At the ωB97M-V//r²SCAN+rVV10 level, the reaction O-[C3H9Si]* + HfI4 → O-HfI3* + [C3H9Si]I at a full inhibitor layer of (dimethylamino)trimethylsilane (bound by SiMe3(NMe2) + H* → SiC3H9* + C2H7N; 2.5 per nm²) on OH-terminated amorphous HfO2 (6.7 OH nm⁻²) (in-plane cell area 1.19 nm²) (remark: not checked against measurements; one patch of a glass that a learned potential made) shows a transition-state energy (relative to the separated reactants) of 0.87 eV, an activation barrier (from the adsorbed state) of 2.32 eV, a reaction energy (from the separated reactants to the adsorbed products) of -0.93 eV and a reaction energy (from the separated reactants to the separated products) of -1.50 eV.
At the optB88-vdW//r²SCAN+rVV10 level, the reaction Hf(NMe2)4 → C8H23HfN4* + H* (by C-H scission; Hf(NMe2)4 = tetrakis(dimethylamido)hafnium) at a full inhibitor layer of phenol (bound by phenol → C6H5O* + ½ H2; 2.5 per nm²) on Ru (0001), bare (in-plane cell area 1.57 nm²) (remark: not checked against measurements) shows a transition-state energy (relative to the separated reactants) of -0.08 eV, an activation barrier (from the adsorbed state) of 0.95 eV, a shift of the transition-state energy by the inhibitor (inhibited less uninhibited surface, each at its best site) of 2.65 eV and a reaction energy (from the separated reactants to the adsorbed products) of -0.90 eV.
According to r²SCAN+rVV10, the reaction Ru(cymene)(chd) → Ru(chd)* + cymene* (Ru(cymene)(chd) = (1,3-cyclohexadiene)(p-cymene)ruthenium) at a full inhibitor layer of bis(dimethylamino)dimethylsilane (bound by SiMe2(NMe2)2 → SiC4H12N* + C2H6N*; 1.1 per nm²), less one molecule per cell, on clean (100) surface of TiN (in-plane cell area 1.78 nm²) (remark: not checked against measurements; from a constrained structure, not a true saddle) has a transition-state energy (relative to the separated reactants) of 0.97 eV and an activation barrier (from the adsorbed state) of 2.33 eV.
At the optB88-vdW//r²SCAN+rVV10 level, the reaction Hf(NMe2)4 → C8H23HfN4* + H* (by C-H scission, on the surface's metal atoms; Hf(NMe2)4 = tetrakis(dimethylamido)hafnium) at a full inhibitor layer of bis(dimethylamino)dimethylsilane (bound by SiMe2(NMe2)2 → SiC4H12N* + C2H6N*; 1.3 per nm²) on bare cubic TaN(100), distorted (1.54 nm² cell) (remark: not checked against measurements; its electronic state is in doubt; the ideal slab's distortion is peculiar to this cell) shows a transition-state energy (relative to the separated reactants) of 0.31 eV, an activation barrier (from the adsorbed state) of 1.35 eV and a shift of the transition-state energy by the inhibitor (inhibited less uninhibited surface, each at its best site) of 3.27 eV.